Sc3CoCu2 [P4/mmm] by PBEsol → formation enthalpy -0.30 eV atom⁻¹
WMoCr (11-20) surface [P3m1], 8.6 Å slab by HSE06 (remark: doubtful: it includes the strain energy of another functional's geometry) → surface energy per unit area 3.61 J/m2